BiSbTe3 (space group P2/m), Rh on Sb's site, an ordered alloy, with the pure elements as reservoirs; hybrid DFT (HSE06) (remark: an unsure finite-size correction; a hybrid suits this metal reservoir poorly; not checked against measurements); formation energy with Fermi level in mid gap -0.64 eV; most stable charge with Fermi level in mid gap 0.00 e; formation energy with Fermi level at valence band top (charge 0) -0.64 eV
cubic CeO2, rhenium on the cerium site, chemical potentials referenced to the elemental phases; r2SCAN with HSE06 band edges (remark: not checked against measurements); formation energy with Fermi level in mid gap 5.93 eV; most stable charge with Fermi level in mid gap 3 e
alpha-quartz GeO2 (space group P3121), beryllium on the germanium site, chemical potentials referenced to the elemental phases; r2SCAN with HSE06 band edges + a polaron self-interaction correction (remark: not checked against measurements); formation energy with Fermi level in mid gap 1.91 eV; most stable charge with Fermi level in mid gap -1 e
ferroelectric LiTaO3, gold on the tantalum site, chemical potentials referenced to the elemental phases; rev-vdW-DF2 with HSE06 band edges (remark: not checked against measurements); formation energy with Fermi level in mid gap 11.62 eV; most stable charge with Fermi level in mid gap 0.00 e
1T-HfS2 (space group P-3m1), interstitial Ru, with the pure elements as reservoirs; r2SCAN+rVV10 with HSE06 band edges (remark: a lower state may be missing; not checked against measurements); formation energy with Fermi level in mid gap 0.23 eV; most stable charge with Fermi level in mid gap 2 e
orthorhombic PbZrO3, erbium on the lead site, site 4h, CN = 8 (O), ⟨d⟩ = 2.73 Å, elemental chemical-potential references; r2SCAN with HSE06 band edges (remark: the guest's 4f shell is frozen; not checked against measurements); formation energy with Fermi level in mid gap -5.56 eV; most stable charge with Fermi level in mid gap 1 e
cubic MgZn3Se4 (space group P-43m), germanium on the zinc site, ordered compound, μi set to the pure elements; r2SCAN with HSE06 band edges (remark: not checked against measurements); formation energy with Fermi level in mid gap 2.29 eV; most stable charge with Fermi level in mid gap 1 e
cubic InAl3As4 (space group P-43m), oxygen on the arsenic site, ordered compound, μi set to the pure elements; r2SCAN with HSE06 band edges (remark: not checked against measurements); formation energy with Fermi level in mid gap -1.35 eV; most stable charge with Fermi level in mid gap -1 e
triclinic Ge4Se3S (space group P-1), rhenium on the germanium site, chemically ordered alloy, 2i position bonded to 1 sulfur and 2 selenium atoms at 2.53 Å on average, referenced to the pure elemental phases; r2SCAN+rVV10 with HSE06 band edges (remark: not checked against measurements); formation energy with Fermi level in mid gap 1.77 eV; most stable charge with Fermi level in mid gap -1 e
cubic MgZn7Se8 (space group F-43m), interstitial potassium atom, ordered compound, μi set to the pure elements; rev-vdW-DF2 with HSE06 band edges (remark: a lower state may be missing; not checked against measurements); formation energy with Fermi level in mid gap 1.05 eV; most stable charge with Fermi level in mid gap 1 e
zinc-blende BP (space group F-43m), vanadium (V, which isn't a vacancy) on B's site, with the pure elements as reservoirs; hybrid DFT (HSE06) (remark: a hybrid suits this metal reservoir poorly; not checked against measurements); formation energy with Fermi level in mid gap 2.91 eV; most stable charge with Fermi level in mid gap 0.00 e; formation energy with Fermi level at valence band top (charge 0) 2.91 eV
rhombohedral Bi2Se3 (space group R-3m), interstitial Fe, with the pure elements as reservoirs; rev-vdW-DF2 with HSE06 band edges (remark: a lower state may be missing; not checked against measurements); formation energy with Fermi level in mid gap 0.65 eV; most stable charge with Fermi level in mid gap 3 e